## Bi₂Sn₃Se₃(210) surface (Pm3̄m, no. 221)
r2SCAN+rVV10 results
remark: perhaps lowered by a distortion
surface energy per unit area: 0.37 J/m2

## Zr₂ZnN(130) surface (Cmcm, no. 63)
r2SCAN results
surface energy per unit area: 1.81 J/m2

## InGe₂As(112) surface (I4̄2d, no. 122)
r2SCAN results
surface energy per unit area: 0.57 J/m2

## RaBaCaIrO₆(100) surface (F4̄3m, no. 216)
r2SCAN results
remark: may be polar
surface energy per unit area: 1.13 J/m2